DFT results

MgSb [Pnma] by r2SCAN+rVV10 => states at Fermi level with spin-orbit coupling 0.20 per eV per atom
Rh2AuGe4 [R-3m] by DFT-r2SCAN => states at Fermi level with spin-orbit coupling 0.41 per eV per atom
SrLa2Bi2 [P4/mbm] by r2SCAN+rVV10 => states at Fermi level with spin-orbit coupling 0.28 per eV per atom
HfRhIrPt [Pmmm] by DFT-r2SCAN => states at Fermi level with spin-orbit coupling 0.46 per eV per atom, cohesive energy with spin-orbit coupling 6.65 eV/atom
CaLaAuGe [F-43m] by DFT-r2SCAN => states at Fermi level with spin-orbit coupling 0.12 per eV per atom
Pt12AlSn3 [P4/mmm] by DFT-r2SCAN => states at Fermi level with spin-orbit coupling 0.42 per eV per atom
NbV3W2 [Cmmm] by DFT-r2SCAN => states at Fermi level with spin-orbit coupling 1.19 per eV per atom, cohesive energy with spin-orbit coupling 5.93 eV/atom
YPtCrO6 [P-31c] by DFT-r2SCAN => states at Fermi level with spin-orbit coupling 0.45 per eV per atom, cohesive energy with spin-orbit coupling 5.31 eV/atom
Zr2NiPtCu2In2 [P-4m2] by DFT-r2SCAN => states at Fermi level with spin-orbit coupling 0.36 per eV per atom
YPt3B [P4mm] by DFT-r2SCAN => states at Fermi level with spin-orbit coupling 0.17 per eV per atom, cohesive energy with spin-orbit coupling 6.11 eV/atom
Mg2NiPt [I4/mmm] by DFT-r2SCAN => states at Fermi level with spin-orbit coupling 0.25 per eV per atom, cohesive energy with spin-orbit coupling 3.80 eV/atom
Hf2CuAuGa2 [P3m1] by DFT-r2SCAN => states at Fermi level with spin-orbit coupling 0.24 per eV per atom